Computed values

[DFT (r2SCAN)] Y5Cu4Ga (space group P4/mmm), (110) surface, 7.3 Å film: density of states within about 0.2 eV of the Fermi level = 0.788 states/eV per atom
[DFT-PBEsol] NiTi2W (space group Fm-3m), neutral titanium vacancy (VTi), cell size N_atoms = 32: density of states within about 0.4 eV of the Fermi level = 0.874 states/eV per atom
[r²SCAN+D3(BJ)] AlGeTe3 (space group P-31m), two-dimensional crystal, 1-layer slab: cleavage energy = 0.3 J/m²
[DFT-PBEsol] EuHg (space group Pm-3m): density of states within about 0.4 eV of the Fermi level = 2.997 states/eV per atom, spin polarisation near the Fermi level = 80.60 %, largest spin moment on one atom = 6.845 μB
[hybrid DFT (HSE06)] BaIn2PtRh (100) (space group P4/nmm), 9.3 Å thick (remark: doubtful: it includes the strain energy of another functional's geometry): surface energy = 0.8 J/m²
[BEEF-vdW] MgO (space group P63mc), (10-10) surface, 11.3 Å film: electron affinity = 3.4 eV [expt.: MgO (Fm-3m): electron affinity 1 eV]
[hybrid DFT (HSE06)] Ti3RhZn2 (space group P4mm) (remark: doubtful: it includes the strain energy of another functional's geometry): formation energy = -0.4 eV per atom
[DFT (r2SCAN)] Cu3SiTe4 (space group I-42m): density of states within about 0.4 eV of the Fermi level = 0.441 states/eV per atom
[r²SCAN+D3(BJ)] MoTe6V2 (space group C2/m): volume = 25 Å³ per atom
[DFT (r2SCAN)] ordered Ge5Sn1.5Si0.5C (space group Cm): volume = 22 Å³ per atom
[vdW-DF-cx] PtPd2Ni5Si4 (space group Pm): density of states within about 0.4 eV of the Fermi level = 0.270 states/eV per atom
[DFT (r2SCAN)] PtSe6V2 (space group C2/m), two-dimensional crystal, layer count 2: work function = 5.6 eV
[MACE-MPA-0 (machine-learned potential)] Ga5RuY (space group P4/mmm), iron at the ruthenium position (FeRu), 1-in-4 replacement: substitution energy = 0.8 eV
[MS-PBEl] HfZrCN (space group P3m1), neutral Zr-on-Hf antisite (site 1 of 3), 36-atom cell: density of states within about 0.4 eV of the Fermi level = 0.222 states/eV per atom
[PET-OMat-S (machine-learned potential)] InPdZr6 (space group I4/mmm): lowest optical phonon at the zone centre (negative if imaginary) = 51.97 cm⁻¹
[DFT (LDA)] B4OsPu (space group Cmmm) (remark: not the ground state): net magnetic moment = 0.7 μB per atom
[r²SCAN+rVV10] AlRu2Si (space group P4/mmm), iron at the ruthenium position (FeRu), 1-in-16 replacement: substitution energy = 1.2 eV
[SevenNet-l3i5 (machine-learned potential)] Nb8Zr (space group C2/m): volume = 19 Å³ per atom
[hybrid DFT (HSE06)] Bi4Ca2Sn (space group I4/mmm), neutral calcium vacancy (VCa), cell size N_atoms = 28: density of states within about 0.4 eV of the Fermi level = 0.425 states/eV per atom
[DFT (r2SCAN)] S2Se2SnTe2W2, two-dimensional crystal (remark: doubtful): work function = 4.9 eV
[r²SCAN+D3(BJ)] GeRhTe3 (space group R-3), two-dimensional crystal, layer count 2: theoretical band gap = 0.7 eV
[SevenNet-l3i5 (machine-learned potential)] La2YIn3Se4S2 (space group P-1): energy of mixing from La2YIn3S6 and La2YIn3Se6 in the C2/m structure = -4.403 meV/atom
[GW (G0W0@HSE06)] Al6N8SnZn (space group P-42m), gallium at the aluminum position (GaAl) (site 3 of 3), 1-in-12 replacement: theoretical widest gap near the Fermi level = 3.703 eV, theoretical gap between filled and empty levels = 3.703 eV
[GW (G0W0@PBEsol)] Li2O (space group P42/mnm), (001) surface, 13.8 Å film: theoretical smallest direct gap = 5.382 eV
[DFT (r2SCAN)] Co3NiAl3 (space group R3m), (11-20) surface, 5.3 Å film: theoretical band gap = 0.0 eV
[MVS] HgTeSe2 (space group C2/m), sheet, 3 layers: ionization potential = 5.3 eV
[AM05] C2OTi6 (space group P4_2/mnm), boron at the carbon position (BC), dopant: B, 12.5%: density of states within about 0.4 eV of the Fermi level = 0.606 states/eV per atom
[DFT-PBEsol] GaIn8Mg6 (space group R-3), neutral interstitial indium (In_i), cell size N_atoms = 30: density of states within about 0.4 eV of the Fermi level = 0.405 states/eV per atom
[HSE03] N3NbTa5 (space group R3), titanium at the tantalum position (TiTa) (site 3 of 3), 1-in-20 replacement: density of states within about 0.4 eV of the Fermi level = 0.359 states/eV per atom
[DFT-PBEsol] Br4I2Rb2Ti (110) (space group C2/m), 12.4 Å thick: surface energy = 0.1 J/m²
[SevenNet-l3i5 (machine-learned potential)] TlHgInBr3Cl3 (space group P1): bulk modulus = 9 GPa
[rVV10] InSbTe2 (space group P21/m), sheet, 2 layers: mean distance to the nearest neighbour = 3.033 Å, height between the outermost atoms = 22.35 Å, mean spacing of the layers = 12.82 Å